Q: What does EAM (force field) give for tetragonal Mo₄Ag in I4/m?
A: The elastic stiffness coefficient c44 is 100.5 GPa, the polycrystalline Poisson's ratio ν (Hill average) is 0.280, the longitudinal wave velocity of the polycrystalline aggregate is 5.659 km s⁻¹, the polycrystalline shear wave velocity is 3.130 km s⁻¹ and the Debye temperature from elastic constants is 410.5 K.

Q: What does PET-OMat-S (machine-learned potential) give for tetragonal NbRu₅Al₄ in P4/mmm?
A: The elastic stiffness coefficient c44 is 100.8 GPa, the polycrystalline Poisson's ratio ν (Hill average) is 0.286, the longitudinal wave velocity of the polycrystalline aggregate is 6.339 km s⁻¹, the polycrystalline shear wave velocity is 3.470 km s⁻¹ and the Debye temperature from elastic constants is 476.4 K.

Q: What does SevenNet-0 (machine-learned potential) give for trigonal Rh₃As₂ in P3̄m1 (remark: doubtful: the cell is unstable against strain in DFT)?
A: The elastic stiffness coefficient c44 is 28.93 GPa, the polycrystalline Poisson's ratio ν (Hill average) is 0.437, the longitudinal wave velocity of the polycrystalline aggregate is 4.643 km s⁻¹, the polycrystalline shear wave velocity is 1.552 km s⁻¹ and the Debye temperature from elastic constants is 208.8 K.

Task: estimate the PBEsol result for trigonal ordered CdS₀.₈Te₀.₂ in P3m1.
Answer: elastic stiffness coefficient c44 13.06 GPa, polycrystalline Poisson's ratio ν (Hill average) 0.372, longitudinal wave velocity of the polycrystalline aggregate 3.845 km s⁻¹, polycrystalline shear wave velocity 1.736 km s⁻¹ and Debye temperature from elastic constants 195.6 K

Task: estimate the PET-OMat-S (machine-learned potential) result for trigonal Au₄Ge₄BiSb₃ in P3m1 (remark: doubtful: it relaxed to a cell whose proportions differ from the given one's by over 8%).
Answer: elastic stiffness coefficient c44 15.48 GPa, maximum zone-centre phonon frequency ω_max of the modelled cell 149.1 cm⁻¹, polycrystalline Poisson's ratio ν (Hill average) 0.402, longitudinal wave velocity of the polycrystalline aggregate 2.325 km s⁻¹, polycrystalline shear wave velocity 0.941 km s⁻¹ and Debye temperature from elastic constants 111.1 K

Task: estimate the PBEsol result for tetragonal Si₃Ge₂Sn in I4̄m2.
Answer: elastic stiffness coefficient c44 56.33 GPa, polycrystalline Poisson's ratio ν (Hill average) 0.243, Vickers hardness predicted by an empirical model 6.899 GPa, longitudinal wave velocity of the polycrystalline aggregate 5.667 km s⁻¹, polycrystalline shear wave velocity 3.300 km s⁻¹ and Debye temperature from elastic constants 383.4 K

Task: estimate the PET-OMAD-S (machine-learned potential) result for Mg4GeSn in R-3m.
Answer: elastic stiffness coefficient c44 30.36 GPa, polycrystalline Poisson's ratio ν (Hill average) 0.240, longitudinal wave velocity of the polycrystalline aggregate 4.945 km s⁻¹, polycrystalline shear wave velocity 2.893 km s⁻¹ and Debye temperature from elastic constants 333.7 K

Task: estimate the HSE06 result for cubic ordered YGa₀.₅Al₀.₅ in Fm3̄m.
Answer: elastic stiffness coefficient c44 64.82 GPa, polycrystalline Poisson's ratio ν (Hill average) 0.253, longitudinal wave velocity of the polycrystalline aggregate 4.835 km s⁻¹, polycrystalline shear wave velocity 2.780 km s⁻¹ and Debye temperature from elastic constants 323.0 K